DFT results

| formula | case | method | remark | result |
|---|---|---|---|---|
| InGaZnO₄ with an amorphous structure | O atom (neighbours Ga at 1.87 Å (which has 4 O), Ga at 1.90 Å (4 O), In at 2.13 Å (5 O); 2.42 Å from the defect) at an O vacancy (charge +2; the missing O was bonded to 3 In and 1 Ga; nearest metals In at 2.2 Å, Ga at 2.4 Å, In at 2.4 Å, In at 2.6 Å and Ga at 3.4 Å), broadened by 1 eV, energy scale aligned to the experimental peak of ZnO | r2SCAN with half a core hole | such values missed their lab check; a learned potential made the glass | onset of the O K-edge absorption (where the cross-section reaches 0.25 Mb) 532.41 eV; centroid of the O K-edge absorption (over 528 to 548 eV) 538.52 eV; peak energy of the O K-edge absorption (1st of 2 peaks) 536.1 eV; peak energy of the O K-edge absorption (2nd of 2 peaks) 538.8 eV |
| non-crystalline In–Ga–Zn oxide with [In]:[Ga]:[Zn] = 1:1:4 | O atom (neighbours Ga at 1.86 Å (which has 4 O), Zn at 1.94 Å (4 O), In at 2.21 Å (5 O); 2.61 Å from the defect) at an O vacancy (charge +2; the missing O was bonded to 2 In and 2 Zn; nearest metals Zn at 2.4 Å, In at 2.4 Å, In at 2.4 Å, Zn at 2.9 Å and Zn at 3.4 Å), broadened by 1 eV, energy scale aligned to the experimental peak of ZnO | r2SCAN with half a core hole | such values missed their lab check; a learned potential made the glass | onset of the O K-edge absorption (where the cross-section reaches 0.25 Mb) 531.74 eV; centroid of the O K-edge absorption (over 528 to 548 eV) 538.31 eV; peak energy of the O K-edge absorption (1st of 2 peaks) 535.0 eV; peak energy of the O K-edge absorption (2nd of 2 peaks) 542.4 eV |
| non-crystalline In–Ga–Zn oxide with [In]:[Ga]:[Zn] = 10:1:1 | O atom (of a hydroxyl; neighbours Zn at 2.08 Å (which has 4 O), In at 2.18 Å (5 O), In at 2.35 Å (6 O); H at 0.985 Å; 0.99 Å from the defect) at interstitial H (charge +1; as a hydroxyl; nearest metals In at 2.5 Å, In at 2.7 Å, Zn at 2.7 Å, In at 2.9 Å and In at 3.1 Å), broadened by 1 eV, energy scale aligned to the experimental peak of ZnO | r2SCAN with half a core hole | such values missed their lab check; a learned potential made the glass | onset of the O K-edge absorption (where the cross-section reaches 0.25 Mb) 533.75 eV; centroid of the O K-edge absorption (over 528 to 548 eV) 539.80 eV; peak energy of the O K-edge absorption (1st of 2 peaks) 538.3 eV; peak energy of the O K-edge absorption (2nd of 2 peaks) 541.2 eV |
| non-crystalline In–Ga–Zn oxide with [In]:[Ga]:[Zn] = 3:1:2 | O atom (neighbours Ga at 1.86 Å (which has 5 O), Zn at 1.98 Å (4 O), Zn at 2.16 Å (5 O), In at 2.21 Å (5 O)), sample 2, generated by quenching, no defect introduced, smeared by 1 eV, energy axis anchored to the peak position measured for ZnO | LAK with a full core hole on r2SCAN geometries | such values missed their lab check; a learned potential made the glass | onset of the O K-edge absorption (where the cross-section reaches 0.25 Mb) 532.05 eV; centroid of the O K-edge absorption (over 528 to 548 eV) 538.57 eV; peak energy of the O K-edge absorption (1st of 3 peaks) 534.7 eV; peak energy of the O K-edge absorption (2nd of 3 peaks) 537.6 eV; peak energy of the O K-edge absorption (3rd of 3 peaks) 540.3 eV |